Calculated properties

Compound & Symmetry & Case & Theory & Result \\
\hline
monoclinic Al$_{4}$La$_{3}$Ge$_{2}$ & C2/m & Sn$_{\mathrm{Ge}}$ defect, 1 in 6 & r2SCAN & substitution energy 0.34 eV \\
CdZnS2 & Pmn21 & (110) surface, 3.4 Å film & HSE06 & surface energy 0.27 J/m² \\
orthorhombic Ag$_{3}$AsSe$_{4}$ & Pmn2$_{1}$ & - & PBEsol & lowest optical phonon at the zone centre (negative if imaginary) 13.33 cm⁻¹ \\
TaNbW6 & Imm2 & - & HSE06 & density of states within about 0.2 eV of the Fermi level 0.299 states/eV per atom \\
trigonal ZnCd$_{2}$MgSe$_{4}$ & P3m1 & - & HSE06 & energy of formation -0.94 eV per atom \\
rhombohedral GaCs$_{3}$F$_{6}$ & R$\bar{3}$ & O$_{\mathrm{F}}$ defect, 1 in 24 & r2SCAN+rVV10 & net spin moment of the cell 1 μB; largest spin moment on one atom 0.838 μB \\
cubic AlCr$_{6}$P & Pm$\bar{3}$ & Cu$_{\mathrm{Cr}}$ defect, 1 in 24 & r2SCAN+rVV10 & density of states within about 0.4 eV of the Fermi level 0.703 states/eV per atom \\
monoclinic Au$_{3}$Ag$_{2}$Pd$_{5}$Mg$_{2}$ & C2/m & - & PBEsol & energy of formation -0.35 eV per atom \\
MoN & Pm-3m & - & MS-B86bl & density of states within about 0.4 eV of the Fermi level 0.359 states/eV per atom \\
TlSe-type In$_{0.5}$Ga$_{0.5}$Te & - & Cd$_{\mathrm{Ga}}$ defect, 1 in 8 & HSE06 & calculated gap between filled and empty levels 0.000 eV \\
tetragonal Au$_{3}$Pd$_{12}$Mo & P4/mmm & Pt$_{\mathrm{Au}}$ defect (site 2 of 2), 1 in 6 & r2SCAN & density of states within about 0.4 eV of the Fermi level 1.091 states/eV per atom \\
orthorhombic ordered In$_{0.6}$Al$_{0.4}$Sb & Imm2 & (100)-oriented surface, 9.0 Å film & PET-OMat-S (machine-learned potential) & surface energy 0.41 J/m² \\